## Cu4Cd2SnSiS2Se6 [Cm], +1% uniaxial strain along [001]
HSE06 hybrid DFT results
computed smallest direct gap: 1.216 eV
energy relative to the unstrained cell: 0.456 meV/atom
uniaxial stress, positive in tension: 0.748 GPa

## C3Se8 [P-1], at 0.5 GPa
HSE06+D3(BJ) results
computed smallest direct gap: 2.020 eV

## Ba2ZnO3 [Immm]
evGW0@r2SCAN results
computed smallest direct gap: 2.142 eV

## BaGa2B2O7 [Cmcm]
DFT (PBEsol) results
computed smallest direct gap: 4.134 eV

## Pb₃STeSe [No. 12], (100)-plane biaxial strain: +2.4%
r2SCANh results
computed smallest direct gap: 1.127 eV
energy relative to the unstrained cell: 6.443 meV/atom
mean in-plane stress, positive in tension: 1.344 GPa

## MgCdAgInS<sub>4</sub> [Cm, monoclinic], +3.6% [001]/[010] shear strain
HSEsol results
computed smallest direct gap: 1.423 eV
median energy of the optical transitions: 6.854 eV

## Cu<sub>3</sub>AgZn<sub>2</sub>Si<sub>2</sub>Te<sub>8</sub> [C2, monoclinic]
DFT-LDA results
remark: doubtful: the gap is so narrow that the bands may be crossed or inverted
computed smallest direct gap: 0.052 eV

## ordered Hg<sub>0.8</sub>Zn<sub>0.2</sub>Se<sub>0.2</sub>Te<sub>0.8</sub> [I-4m2, tetragonal], (001)-plane biaxial strain: -1%
HSE06 hybrid DFT results
computed smallest direct gap: 0.193 eV

## LuAlO<sub>3</sub> [R3m, rhombohedral]
DFT-LDA results
computed smallest direct gap: 4.442 eV

## SnCd<sub>2</sub>HgS<sub>4</sub> [I-42m, tetragonal]
HSE06 hybrid DFT results
computed smallest direct gap: 2.256 eV
median energy of the optical transitions: 5.720 eV

## Y<sub>3</sub>ScO<sub>6</sub> [R-3, rhombohedral], at 4 gigapascals
r2SCAN meta-GGA results
computed smallest direct gap: 5.299 eV

## cytosine monohydrate (C4H7N3O2) [P21/c]
HSE06+D3 results
computed smallest direct gap: 4.719 eV
hole mass (harmonic mean over directions): 4.543 m_e